{"compound": "RbAmO2(CO3)", "space_group": "#194", "method": "DFT-r2SCAN", "formation energy from the elements [eV per atom]": -2.2}
{"compound": "lead yttrium copper telluride (PbYCuTe3)", "space_group": "#63", "method": "r2SCAN+rVV10", "formation energy from the elements [eV per atom]": -0.9}
{"compound": "intermetallic MnFe6Ga6", "space_group": "#71", "method": "DFT-r2SCAN", "formation energy from the elements [eV per atom]": -0.1}
{"compound": "intermetallic TiIrAu", "space_group": "#12", "method": "DFT-r2SCAN", "formation energy from the elements [eV per atom]": -0.6}
{"compound": "gallium chromium oxide (Ga2Cr4O9)", "space_group": "#165", "method": "r2SCAN+U", "formation energy from the elements [eV per atom]": -2.3}
{"compound": "C7H8Cl2Pt", "space_group": "#15", "method": "r2SCAN+rVV10", "formation energy from the elements [eV per atom]": -0.1}
{"compound": "Li2ErSbS4", "space_group": "#10", "method": "DFT-r2SCAN", "formation energy from the elements [eV per atom]": -1.4}
{"compound": "SrPd4SbP2", "space_group": "#123", "method": "DFT-r2SCAN", "formation energy from the elements [eV per atom]": -0.7}
{"compound": "Sr2EuBiO6", "space_group": "R-3", "method": "DFT-r2SCAN", "formation energy from the elements [eV per atom]": -2.5}
{"compound": "Zr2BCl2", "space_group": "#166", "method": "r2SCAN+rVV10", "formation energy from the elements [eV per atom]": -1.7}
{"compound": "palladium indium telluride (Pd6In2Te)", "space_group": "#189", "method": "DFT-r2SCAN", "formation energy from the elements [eV per atom]": -0.4}
{"compound": "radium rhodium iridium oxide (RaRhIrO6)", "space_group": "#149", "method": "DFT-r2SCAN", "formation energy from the elements [eV per atom]": -1.4}